Computed values

We ran DFT (LDA) on a free-standing 2D crystal of ordered In0.5Ga0.5Te (remark: doubtful) and found that its E_vac − E_VBM is 5.61 eV.
When a thin (001)-oriented layer of PbCl2 (approx. thickness 9 Å, Br instead of the outermost Cl) is calculated with rev-vdW-DF2, the E_vac − E_VBM is 6.75 eV.
We ran MVS on a (11-20)-oriented RbHS surface (space group R3m) (7.7 Å thick) and found that its E_vac − E_VBM is 4.85 eV.
We ran DFT-HSE06 on a (11-20)-oriented Pb4CdSTe4 surface (space group R-3m) (4.4 Å thick) and found that its E_vac − E_VBM is 5.26 eV.
We ran HLE16 on a (11-20)-oriented Sr2YSbO6 surface (space group R-3) (5.9 Å thick) and found that its E_vac − E_VBM is 6.49 eV.
We ran HSE12 on the (100) surface of Mg2Zn3S4Se (space group I-4m2) (5.8 Å film) and found that its E_vac − E_VBM is 6.57 eV.
When a (10-10)-oriented ε-In2S3 surface (5.7 Å thick) is calculated with DFT-r2SCAN, the E_vac − E_VBM is 6.77 eV.
We ran DFT-r2SCAN on a free-standing 2D crystal of PtSSe (space group Cm) (2-layer) (remark: doubtful) and found that its E_vac − E_VBM is 5.63 eV.
When a (11-20)-oriented Pb2CGe surface (space group R3m) (4.0 Å thick) is calculated with DFT-PBEsol (remark: doubtful: the cells may differ in a second way, such as a distortion that only some of them made, so their differences needn't come from the stated change), the E_vac − E_VBM is 4.47 eV.
We ran DFT-r2SCAN on a (010)-oriented ordered CdSe0.2Te0.8 surface (space group Imm2) (11.3 Å thick) and found that its E_vac − E_VBM is 5.54 eV.
When a (100)-oriented LaSe2 surface (space group Immm) (8.6 Å thick) is calculated with TASK, the E_vac − E_VBM is 4.74 eV.
We ran DFT-HSE06 on a (100)-oriented AcZn2VN4 surface (space group I-42m) (8.0 Å thick) and found that its E_vac − E_VBM is 5.62 eV.
When a (100)-oriented RbZnInAs2 surface (space group C2/m) (20.2 Å thick) is calculated with DFT-HSE06, the E_vac − E_VBM is 4.03 eV.
We ran DFT (LDA) on a free-standing 2D crystal of ordered Hf0.75Ti0.25SSe (space group Cm) (2-layer) and found that its E_vac − E_VBM is 5.83 eV.
We ran DFT (LDA) on a free-standing 2D crystal of CoI3 (space group C2/m) (3-layer) and found that its E_vac − E_VBM is 5.52 eV.
When a free-standing 2D crystal of ordered SnS0.5Se1.5 (space group Pmn2_1) (2-layer) is calculated with HSE06+D3 (remark: doubtful), the E_vac − E_VBM is 6.51 eV.